First-principles data

DFT-r2SCAN run on Pd3AsSe2S3 (P212121, #19) finished: net magnetic moment μ = 0.0 μB per atom
DFT-r2SCAN run on CaYHf3N5 (R3m), dilute O solute finished: E_sol(O_N) = -6.98 eV, solution energy of O on the N site at saturation = -0.56 eV, ΔV per O-for-N substitution = -3.3 Å³